According to vdW-DF2, an ultrathin sheet of RuS (P4/nmm) (1-layer-thick film) has a theoretical bandgap of 0.00 eV.

At the r²SCAN level, V substituting for W in WTi3C4 (I4/mmm) (1 in 4) shows an a-axis lattice constant of 4.312 Å, a cell parameter along the c axis of 8.630 Å, a mean dopant-site bond length (CN = 6) of 2.143 Å and a per-atom volume change ΔV/V0 of -0.725 %.

According to r2SCAN+SOC, YScRhPt (P4mm) has a formation enthalpy of -1.11 eV atom⁻¹.

At the PBEsol level, AgScSe₂ (P-3m1) shows a mean atomic volume of 20.8 Å^3/atom.

At the GAM level, a Zr-on-Ti substitution (Zr_Ti) in AgNi₂Ti₂ (P4/mbm) (on 1 of 12 sublattice sites) shows a ΔE_sub of -0.05 eV.

At the PBEsol level, a Pt-on-Ni substitution (Pt_Ni) in Ag₂CuNiO₄ (P2/m) (on 1 of 4 sublattice sites) shows an a-axis lattice constant of 5.281 Å, a lattice constant b of 2.916 Å, a cell parameter along the c axis of 6.302 Å, a mean dopant-site bond length (CN = 6) of 1.999 Å and a per-atom volume change ΔV/V0 of 2.769 %.

According to HSEsol, neutral antisite Si on the Ni sublattice (Si_Ni) in Ca₃Ni₄Si₄ (I-43m) (33 atoms per supercell) has a density of states within about 0.4 eV of the Fermi energy of 0.345 states/eV per atom.

At the r²SCAN level, N substituting for S (site 2 of 4) in a sheet of TaMo3S4Se4 (1 in 12) shows a ΔE_sub of 1.54 eV.

At the r2SCAN+D3(BJ) level, ThSe2Cl2 (C2/m) shows a CBM effective mass of 0.45 m0.

At the WC level, a (110)-oriented GaReSi surface (P4/nmm) (6.7 Å thin film) (remark: doubtful: it includes the strain energy of another functional's geometry) shows a specific surface energy of 2.15 J m-2.

According to HSE06, a (100)-oriented AuRbS₂ surface (P4/mbm) (15.3 Å thin film) has a valence band maximum below the vacuum level of 6.05 eV.

At the LDA level, a (11-20)-oriented Na₂O₂Sr surface (P-3m1) (9.4 Å thin film) shows an electron affinity (EA) of 1.61 eV.

At the r²SCAN level, As₄Cd₃O₁₄Zn (P1) shows a hole conductivity effective mass (directional harmonic mean) of 1.956 m0.

According to SOGGA, a (001)-oriented Mg₂RhSr surface (Cmcm) (8.0 Å thin film) has a density of states within about 0.2 eV of the Fermi energy of 0.564 states/eV per atom.

At the HISS level, a (100)-oriented CrRu₃ surface (Imm2) (4.0 Å thin film) shows a density of states within about 0.2 eV of the Fermi energy of 0.399 states/eV per atom.

According to r²SCAN, a (10-10)-oriented Fe₃La₂ surface (P-3m1) (3.5 Å thin film) has a magnetic moment per atom of 1.04 μ_B/atom.

According to HSE06, a (10-11)-oriented Ag₂CSc₂ surface (R-3m) (11.2 Å thin film) (remark: doubtful: it includes the strain energy of another functional's geometry) has a specific surface energy of 1.11 J m-2.

According to r2SCAN+SOC, Ta substituting for Rh in NbRh (P4/mmm) (1 in 16) has a density of states within about 0.4 eV of the Fermi energy of 0.757 states/eV per atom.

At the MGGAC level, As₃BiIr₄S₄ (R3) shows a hole conductivity effective mass (directional harmonic mean) of 0.684 m0.

At the r²SCAN level, the (110) surface of Ni4Si (I4/m) (15.3 Å film) shows an E_vac − EF of 4.47 eV.

According to HSEsol, a (100) film of Sc2Se (about 7 Å thick) has a theoretical bandgap of 0.00 eV.

According to r²SCAN, Au₇CuPd₂Sn₆ (Pm) has a density of states within about 0.4 eV of the Fermi energy of 0.326 states/eV per atom.

According to LDA, an ultrathin sheet of GeTe (R-3m) (4-layer stack) has a density of states within about 0.2 eV of the Fermi energy of 0.056 states/eV per atom.

At the r²SCAN level, a (100)-oriented GeTa₂ surface (Pnma) (6.8 Å thin film) shows a specific surface energy of 3.02 J m-2.

According to r²SCAN, a (0001)-oriented Br₆Cs₂Ta surface (P-3m1) (6.3 Å thin film) has an E_vac − EF of 3.42 eV.

According to r²SCAN, FeNi3P2 (C2/c) has a density of states within about 0.4 eV of the Fermi energy of 0.431 states/eV per atom.

At the PBEsol+SOC level, a (11-20)-oriented Al₃Co₂Ni surface (P3m1) (4.0 Å thin film) shows a magnetic moment per atom of 0.50 μ_B/atom.

At the PBEsol level, AlAuScZn (F-43m) shows a mean atomic volume of 16.6 Å^3/atom.

At the r2SCAN+D3(BJ) level, a neutral Se-on-Mo antisite (site 1 of 3) in NbMo3S2Se6 (Cm) (24-atom cell, from the pure elements) shows a defect formation energy of 5.40 eV.

At the PBEsol+U level, a Co-on-vanadium substitution (Co_V) in AlIn₂O₆V (R3) (on 1 of 4 sublattice sites) shows a M_tot per cell of 7.935 Bohr magnetons and a largest atomic spin magnetic moment of 2.706 Bohr magnetons.

At the HSE06+D3(BJ) level, 1T-Se₂V shows a largest atomic spin magnetic moment of 1.417 Bohr magnetons.

According to r²SCAN, a neutral Ca vacancy in Ca2Ir2Al3 (C2/m) (28-atom cell) has a density of states within about 0.4 eV of the Fermi energy of 0.453 states/eV per atom.